First-principles data

compound, symmetry, system, theory, remark, result
Hf₂AlB₆, -, "film with its surfaces parallel to the (101̄0) planes, ~9 Å slab cut parallel to the {11-20} planes of the hexagonal parent structure", WC+SOC, -, E_vac − EF 4.31 eV
CoCr₂Se₄(001), C2/m, 16.3 Å slab, PBEsol+DMFT, -, largest screened d-shell local moment in the paramagnetic phase 3.535 μB; max. instantaneous d moment 3.748 μB
Fe₂NiAs(100), I4/mmm, 7.0 Å slab, PBEsol+DMFT, -, largest screened d-shell local moment in the paramagnetic phase 2.557 μB; max. instantaneous d moment 2.744 μB
V₃PdCu, I4mm, -, hybrid DFT (HSE06), -, density of states within about 0.4 eV of the Fermi energy 0.607 states/eV per atom
Ti2Pt3Cu3, R32, "(10-10) surface, 4.0 Å film", hybrid DFT (HSE06), -, E_vac − EF 4.28 eV
Sc₅RhPd₄(101), P4/mmm, 12.8 Å slab, r2SCAN+SOC, doubtful: it includes the strain energy of another functional's geometry, γ_surf 1.74 J m⁻²
Ti₄C₂SnPb, P2/m, -, hybrid DFT (HSE06), -, V/N 15.2 Å³ per atom
TaFeGe(112̄0), P6₃mc, 6.1 Å slab, HSEsol, -, density of states within about 0.2 eV of the Fermi energy 0.404 states/eV per atom; electron spin polarization in an energy window around EF -28.36 %; maximum local spin moment 3.114 μB
Ba₂RhNi(112̄0), R3m, 6.4 Å slab, BEEF-vdW, -, density of states within about 0.2 eV of the Fermi energy 0.953 states/eV per atom; electron spin polarization in an energy window around EF -11.20 %; maximum local spin moment 0.109 μB
CsKRb2Ca4As4, I4mm, -, DFT (r2SCAN), -, median optical transition energy E_med 4.202 eV; mixing energy relative to CsRbCa₂As₂ and KRbCa₂As₂ in the P4mm structure 0.886 meV/atom
Mn2ReCdGe2, Cccm, -, DFT (r2SCAN), -, crystal density 8.605 g/cm³; mean nearest-neighbour (NN) spacing 2.584 angstrom; lattice parameter a 5.585 angstrom; lattice parameter b 9.700 angstrom; lattice parameter c 7.891 angstrom; mean bond length at the Mn site for 10-fold coordination 2.701 angstrom
trilithium tantalate, P2/c, "neutral point defect V_Li (site 4 of 6), 48-atom supercell, referenced to the pure elements", vdW-DF, doubtful: it includes the strain energy of another functional's geometry, defect formation enthalpy ΔHf 4.88 eV
V₃P, Pm3̄n, "point defect Cl_P, 1 out of 8", DFT (r2SCAN), -, lattice parameter a 4.601 angstrom; mean dopant-site bond length (CN = 12) 2.600 angstrom; volume change per atom 0.114 %
NiTiO3, R3c, "F substituting for O, 1 in 24", r2SCAN+rVV10, not the ground state, total spin moment per cell 15 μB; maximum local spin moment 1.647 μB
MgHfFe4, F-43m, -, DFT (r2SCAN), -, density of states within about 0.4 eV of the Fermi energy 0.786 states/eV per atom; electron spin polarization in an energy window around EF -48.46 %; maximum local spin moment 2.446 μB
Y₅Bi₄S(001), I4/m, 12.3 Å slab, r2SCAN+SOC, -, density of states within about 0.2 eV of the Fermi energy 0.259 states/eV per atom
MgZrSb, -, "film with its surfaces parallel to the (100) planes, thickness ≈ 11 Å, indices referred to the ordered cell", vdW-DF3-opt2, -, density of states within about 0.2 eV of the Fermi energy 0.491 states/eV per atom
Pt₈Cu₃AgGa₄, Immm, -, DFT (PBEsol), -, ΔEf -0.45 eV per atom
GdNiAl, P-62m, "Zr substituting for Gd, 1 in 9", DFT (PBEsol), -, density of states within about 0.4 eV of the Fermi energy 0.736 states/eV per atom; electron spin polarization in an energy window around EF 0.32 %; total spin moment per cell 57.23 μB; maximum local spin moment 7.000 μB
MgCd₂Zn₅O₈, Pm, "neutral point defect V_O (site 3 of 8), 32-atom supercell", DD-r2SCANH, -, calculated max. energy gap near EF 2.803 eV; calculated E_gap (HOMO-LUMO) 2.803 eV
2H-tungsten(IV) telluride, -, "point defect Pb_W, 1 out of 8", optB88-vdW, doubtful, total spin moment per cell 0.384 μB; maximum local spin moment 0.103 μB
SnGe₂, Cm, "point defect Sb_Sn (next to 1 Ge and 3 Sn), 1 out of 12", DFT (PBEsol), -, density of states within about 0.4 eV of the Fermi energy 0.205 states/eV per atom
C3S, P6₃mc, "point defect F_O (site 3 of 3), 1 out of 20", DFT (r2SCAN), -, total spin moment per cell 1 μB; maximum local spin moment 0.068 μB
YGaI, P3̄m1, "atomically thin sheet, 1L", r2SCAN+D3(BJ), -, calculated band gap 0.00 eV
ScMnCo₂C, P2/m, "neutral point defect V_C, 30-atom supercell", BEEF-vdW, -, density of states within about 0.4 eV of the Fermi energy 0.704 states/eV per atom; electron spin polarization in an energy window around EF -43.74 %; total spin moment per cell 15.83 μB; maximum local spin moment 2.461 μB
zinc-blende aluminum monophosphide, -, "Al-site vanadium, 1 out of 27", DFT (LDA), -, calculated E_gap (HOMO-LUMO) 0.373 eV
Pd₄AuCu, -, "film with its surfaces parallel to the (110) planes, thickness ≈ 12 Å, Cd substituted for the outermost Au", DFT (PBEsol), -, mean nearest-neighbour (NN) spacing 2.653 angstrom; distance between the outermost atomic planes 10.16 angstrom; distance from a substituted site to the nearest host atom in the film 2.840 angstrom
H₄CdCN₂OCl₂, P1̄, -, r2SCAN+rVV10, -, calculated max. energy gap near EF 4.279 eV; calculated E_gap (HOMO-LUMO) 4.279 eV
Sc₂NO(001), C2/c, 4.4 Å slab, r2SCAN+D3(BJ), -, density of states within about 0.2 eV of the Fermi energy 0.518 states/eV per atom
chromium thiochloride, Pmmn, "atomically thin sheet, layer count 2", r2SCAN+rVV10, -, mean nearest-neighbour (NN) spacing 2.368 angstrom; distance between the outermost atomic planes 12.65 angstrom; mean interlayer spacing ⟨d⟩ 7.343 angstrom
Ag4Al3, I4/mmm, "(001) surface, 13.9 Å film", DFT (PBEsol), -, γ_surf 1.37 J m⁻²
ScTaFe4, F-43m, "neutral Sc vacancy, 24-atom cell", DFT (r2SCAN), -, average outward relaxation of the first-neighbor shell around the defect -0.055 angstrom; max. displacement of host atoms 0.159 angstrom